{"formula": "ScIn4Al3N8", "sg": "Pm", "xc": "DFT (LDA)", "direction-averaged hole mass m_h (harmonic mean) [m_0]": 0.632}
{"formula": "O9 Sr3 Ti2 Zr1", "sg": "P-3m1", "case": "+2.25% [11-20]/[0001] shear strain", "xc": "optB88-vdW", "direction-averaged hole mass m_h (harmonic mean) [m_0]": 1.240}
{"formula": "Cd1 Mg3 O8 Zn4", "sg": "Pm", "case": "uniaxial strain ∥ [001]: -2%", "xc": "PBE+D4", "direction-averaged hole mass m_h (harmonic mean) [m_0]": 0.668}
{"formula": "zinc-blende copper iodide", "xc": "DFT-PBEsol", "direction-averaged hole mass m_h (harmonic mean) [m_0]": 0.371, "observed": "hole mass 1.4 m_e (γ)"}
{"formula": "Ag1 Cl6 Cu5", "sg": "P3m1", "xc": "GFN1-xTB (tight binding)", "direction-averaged hole mass m_h (harmonic mean) [m_0]": 2.636}
{"formula": "Al3 As2 Ga1 Sb2", "sg": "Cmm2", "case": "(001) biaxial strain, ε = +1.2%", "xc": "DFT-PBEsol", "direction-averaged hole mass m_h (harmonic mean) [m_0]": 0.156, "energy relative to the unstrained structure [meV per atom]": 2.063, "average in-plane normal stress (+ tensile, − compressive) [GPa]": 1.075}
{"formula": "Sb4Se3S3", "sg": "Pmn21", "case": "-2.4% biaxial strain in the (010) plane, other dimensions held", "xc": "DFT (LDA)", "direction-averaged hole mass m_h (harmonic mean) [m_0]": 1.012, "energy relative to the unstrained structure [meV per atom]": 10.85, "average in-plane normal stress (+ tensile, − compressive) [GPa]": -3.125}
{"formula": "Al3 B2 In1 N6", "sg": "P3m1", "xc": "TPSS", "direction-averaged hole mass m_h (harmonic mean) [m_0]": 0.793}
{"formula": "InAl3P2As2", "sg": "P3m1", "xc": "DFT-PBEsol", "direction-averaged hole mass m_h (harmonic mean) [m_0]": 0.251}
{"formula": "ordered Hg0.25Cd0.75S", "sg": "Cm", "xc": "DFT-PBE", "direction-averaged hole mass m_h (harmonic mean) [m_0]": 0.242}
{"formula": "γ-Ge3N4", "sg": "Fd-3m", "case": "+2% uniaxial strain along [110]", "xc": "DFT (LDA)", "remark": "doubtful", "direction-averaged hole mass m_h (harmonic mean) [m_0]": 0.884}
{"formula": "Cu8 O2 S1 Se1", "sg": "F-43m", "case": "ε_biax = -3% in the (001) plane, all other strains zero", "xc": "rev-vdW-DF2", "direction-averaged hole mass m_h (harmonic mean) [m_0]": 0.293}